{"compound": "amorphous HfO2 with 6.7 OH per nm²", "system": "surface Hf atom (bonded to 6 O, and to O of the adsorbate; 3.1 Å below the adsorbate-free surface's top heavy atom) beside the adsorbed product of the step O-HfCl3* + H2O → O-HfCl2(OH)* + HCl (earlier: HfCl4 binds at O-H and loses Cl as HCl), coverage 0.84 per nm²", "method": "r2SCAN+rVV10", "remark": "one small patch, and a learned potential made the glass; the product may have lower forms", "shortest bond length Hf-O [Å]": 2.07, "longest bond length Hf-O [Å]": 2.22, "bond length Hf-O (to the adsorbate) [Å]": 2.25}